Computed values

With r²SCAN, we obtain for the (40-41) surface of Hf5Ta3N12 in R-3 an ionisation energy of 5.56 eV. Calculations on triclinic TiV12N3 in P-1 with r²SCAN yield a net magnetic moment μ of 0.00 μB per atom.